Calculated properties

hybrid DFT (HSE06) run on Y2La2ON3 (space group Pm) finished: minimum optical phonon frequency ω_min at the Γ point (imaginary modes negative) = 104.4 cm⁻¹